{"compound": "second intermediate in the aqueous cleavage of the Ge-Si bond of Ge(SiH3)(OH)2-SiH3 (a cluster model of SiGe) by water (helped by NH3)", "system": "3 further explicit waters, etchant at 1 mol/L, associative path; at this point: with the bond broken and a new group on the center", "method": "B3LYP-D4/C-PCM", "Ge–Si distance to the leaving group [Å]": 4.179}
{"compound": "the intermediate in the aqueous oxidation of the Ge-Si bond of GeH-Si at a corner of a ten-atom cage cut from silicon and capped with H, as on a (111) face, with Si elsewhere (a cluster model of SiGe) by HO2⁻", "system": "3 further explicit waters, etchant at 1 mol/L, multistep oxidation; at this point: with the bond whole", "method": "B3LYP-D4/C-PCM", "Ge–Si distance to the leaving group [Å]": 2.878}
{"compound": "the second intermediate in the aqueous cleavage of the Ge-Si bond of Ge(OSiH3)2(SiH3)-SiH3 (a cluster model of SiGe under its native oxide) by HF2⁻", "system": "3 further explicit waters, etchant at 1 mol/L, associative path; at this point: with the bond broken and a new group on the center", "method": "B3LYP-D4/C-PCM", "Ge–Si distance to the leaving group [Å]": 3.908, "germanium–fluorine distance in the new bond [Å]": 1.805, "∠(new bond, bond to LG) [deg]": 170}
{"compound": "intermediate in the aqueous oxidation of the Ge-Si bond of GeH2(SiH3)-SiH3 (a cluster model of SiGe) by HO2⁻", "system": "1 further explicit water, etchant at 1 mol/L, multistep oxidation; at this point: with the bond whole", "method": "B3LYP-D4/C-PCM", "Ge–Si distance to the leaving group [Å]": 2.579}
{"compound": "transition state 3 of the GeF3-SiH3 + HF2⁻ reaction in water (Ge–Si scission pathway, cluster model of SiGe)", "system": "3 further explicit waters, etchant at 1 mol/L, associative path; at this point: Ge-Si breaks and H transfer", "method": "B3LYP-D4/C-PCM", "Ge–Si distance to the leaving group [Å]": 2.793, "magnitude of the imaginary frequency ν‡ [1/cm]": 1380}
{"compound": "transition state in the aqueous cleavage of the Ge-Si bond of GeH2(SiH3)-SiH3 (a cluster model of SiGe) by HF", "system": "3 further explicit waters, etchant at 1 mol/L, direct path with no adduct; at this point: Ge-F forms, Ge-O forms, Ge-Si breaks and H transfer", "method": "B3LYP-D4/C-PCM", "Ge–Si distance to the leaving group [Å]": 3.300, "magnitude of the imaginary frequency ν‡ [1/cm]": 572, "forming Ge–F bond distance [Å]": 1.851, "angle between the forming bond and the leaving-group bond [deg]": 165}
{"compound": "transition state 3 of the Ge(SiH3)2F-SiH3 + OH⁻ reaction in water (Ge–Si scission pathway, cluster model of SiGe)", "system": "3 further explicit waters, etchant at 1 mol/L, associative path; at this point: H transfer", "method": "B3LYP-D4/C-PCM", "Ge–Si distance to the leaving group [Å]": 4.085, "magnitude of the imaginary frequency ν‡ [1/cm]": 1100}
{"compound": "intermediate in the aqueous cleavage of the Ge-Si bond of GeH2(SiH3)-SiH3 (a cluster model of SiGe) by HF with H3O⁺", "system": "3 further explicit waters, etchant at 1 mol/L, its parts already together, direct path with no adduct; at this point: with the bond broken and a new group on the center", "method": "B3LYP-D4/C-PCM", "Ge–Si distance to the leaving group [Å]": 3.647, "germanium–fluorine distance in the new bond [Å]": 1.874, "∠(new bond, bond to LG) [deg]": 79}
{"compound": "second intermediate in the aqueous cleavage of the Ge-Si bond of GeF3-SiH3 (a cluster model of SiGe) by F⁻", "system": "3 further explicit waters, etchant at 1 mol/L, associative path; at this point: adduct", "method": "B3LYP-D4/C-PCM", "Ge–Si distance to the leaving group [Å]": 2.404, "germanium–oxygen distance in the new bond [Å]": 2.203, "∠(new bond, bond to LG) [deg]": 91}
{"compound": "intermediate in the aqueous oxidation of the Ge-Si bond of GeH3-SiH3 (a cluster model of SiGe) by HO2⁻", "system": "3 further explicit waters, etchant at 1 mol/L, multistep oxidation; at this point: with the bond whole", "method": "B3LYP-D4/C-PCM", "Ge–Si distance to the leaving group [Å]": 2.566}
{"compound": "IM2 (aqueous Ge–Si cleavage by HF2⁻, Ge(SiH3)(OH)2-SiH3 cluster model of SiGe)", "system": "1 further explicit water, etchant at 1 mol/L, associative path; at this point: with the bond broken and a new group on the center", "method": "B3LYP-D4/C-PCM", "Ge–Si distance to the leaving group [Å]": 4.143, "germanium–fluorine distance in the new bond [Å]": 1.798, "∠(new bond, bond to LG) [deg]": 123}
{"compound": "first transition state for Ge-Si bond cleavage by F⁻ in the SiGe cluster model Ge(OH)2F-SiH3 in water", "system": "3 further explicit waters, etchant at 1 mol/L, associative path; at this point: Ge-F forms", "method": "B3LYP-D4/C-PCM", "Ge–Si distance to the leaving group [Å]": 2.380, "magnitude of the imaginary frequency ν‡ [1/cm]": 51, "forming Ge–F bond distance [Å]": 2.391, "angle between the forming bond and the leaving-group bond [deg]": 75}
{"compound": "the second transition state in the aqueous cleavage of the Ge-Si bond of GeH(GeH3)(SiH3)-SiH3 (a cluster model of SiGe) by water", "system": "3 further explicit waters, in pure water, direct path with no adduct; at this point: 2 H transfers", "method": "B3LYP-D4/C-PCM", "Ge–Si distance to the leaving group [Å]": 4.323, "magnitude of the imaginary frequency ν‡ [1/cm]": 640}
{"compound": "the second transition state in the aqueous oxidation of the Ge-Si bond of Ge(OSiH3)3-SiH3 (a cluster model of SiGe under its native oxide) by peracetic acid", "system": "3 further explicit waters, etchant at 1 mol/L, multistep oxidation; at this point: Ge-Si breaks and H transfer", "method": "B3LYP-D4/C-PCM", "Ge–Si distance to the leaving group [Å]": 2.845, "magnitude of the imaginary frequency ν‡ [1/cm]": 364}
{"compound": "TS2 (Ge–Si bond cleavage, SiGe model cluster Ge(SiH3)3-SiH3, aqueous F⁻ etchant)", "system": "3 further explicit waters, etchant at 1 mol/L, direct path with no adduct; at this point: Ge-O forms and H transfer", "method": "B3LYP-D4/C-PCM", "Ge–Si distance to the leaving group [Å]": 4.190, "magnitude of the imaginary frequency ν‡ [1/cm]": 974, "forming Ge–O bond distance [Å]": 2.260, "angle between the forming bond and the leaving-group bond [deg]": 46}
{"compound": "the intermediate in the aqueous cleavage of the Ge-Si bond of GeH2(SiH3)-SiH3 (a cluster model of SiGe) by F⁻", "system": "3 further explicit waters, etchant at 1 mol/L, direct path with no adduct; at this point: with the bond broken and a new group on the center", "method": "B3LYP-D4/C-PCM", "Ge–Si distance to the leaving group [Å]": 4.472}
{"compound": "first transition state in the aqueous oxidation of the Ge-Si bond of Ge(GeH3)2(OH)-SiH3 (a cluster model of SiGe) by H2O2", "system": "3 further explicit waters, etchant at 1 mol/L, multistep oxidation; at this point: Si-O forms and 2 H transfers", "method": "B3LYP-D4/C-PCM", "Ge–Si distance to the leaving group [Å]": 2.405, "magnitude of the imaginary frequency ν‡ [1/cm]": 609}
{"compound": "the first transition state in the aqueous cleavage of the Ge-Si bond of GeH(GeH3)2-SiH3 (a cluster model of SiGe) by water", "system": "3 further explicit waters, in pure water, direct path with no adduct; at this point: Ge-O forms and Ge-Si breaks", "method": "B3LYP-D4/C-PCM", "Ge–Si distance to the leaving group [Å]": 3.478, "magnitude of the imaginary frequency ν‡ [1/cm]": 104, "forming Ge–O bond distance [Å]": 2.005, "angle between the forming bond and the leaving-group bond [deg]": 152}
{"compound": "fourth transition state in the aqueous oxidation of the Ge-Si bond of Ge(SiH3)(OH)2-SiH3 (a cluster model of SiGe) by HO2⁻", "system": "3 further explicit waters, etchant at 1 mol/L, multistep oxidation; at this point: Ge-O forms and O-O breaks", "method": "B3LYP-D4/C-PCM", "Ge–Si distance to the leaving group [Å]": 3.015, "magnitude of the imaginary frequency ν‡ [1/cm]": 221, "forming Ge–O bond distance [Å]": 2.574, "angle between the forming bond and the leaving-group bond [deg]": 34}
{"compound": "GeH4 + SiH4 → GeH3SiH3 + H2 (silylation, gas phase)", "method": "ωB97X-D3(BJ)", "Ge-Si bond length in the first product (bond formed by the reaction) [Å]": 2.36, "Mayer bond order between the newly bonded Ge and Si atoms in the first product": 0.96, "partial atomic charge (Hirshfeld) on Ge in product 1 [e]": 0.17, "bond length d_H-H (new bond in product 2) [Å]": 0.76, "Mayer bond index for the second product's new H-H bond": 1.00}
{"compound": "intermediate in the aqueous oxidation of the Ge-Si bond of Ge(GeH3)2(OH)-SiH3 (a cluster model of SiGe) by H2O2", "system": "3 further explicit waters, etchant at 1 mol/L, multistep oxidation; at this point: with the bond whole", "method": "B3LYP-D4/C-PCM", "Ge–Si distance to the leaving group [Å]": 2.898}
{"compound": "Ge-Si scission intermediate (SiGe model cluster: GeH(SiH3)2-SiH3, etchant: F⁻, solvent: water)", "system": "3 further explicit waters, etchant at 1 mol/L, direct path with no adduct; at this point: with the bond broken and a new group on the center", "method": "B3LYP-D4/C-PCM", "Ge–Si distance to the leaving group [Å]": 4.430}
{"compound": "first transition state in the aqueous cleavage of the Ge-Si bond of Ge(SiH3)(OH)2-SiH3 (a cluster model of SiGe) by water (helped by ethylenediamine)", "system": "3 further explicit waters, etchant at 1 mol/L, associative path; at this point: Ge-O forms and H transfer", "method": "B3LYP-D4/C-PCM", "Ge–Si distance to the leaving group [Å]": 2.393, "magnitude of the imaginary frequency ν‡ [1/cm]": 885, "forming Ge–O bond distance [Å]": 2.324, "angle between the forming bond and the leaving-group bond [deg]": 83}
{"compound": "the second transition state in the aqueous cleavage of the Ge-Si bond of Ge(GeH3)(SiH3)(OH)-SiH3 (a cluster model of SiGe) by HF2⁻", "system": "3 further explicit waters, etchant at 1 mol/L, direct path with no adduct; at this point: 3 H transfers", "method": "B3LYP-D4/C-PCM", "Ge–Si distance to the leaving group [Å]": 4.086, "magnitude of the imaginary frequency ν‡ [1/cm]": 1093}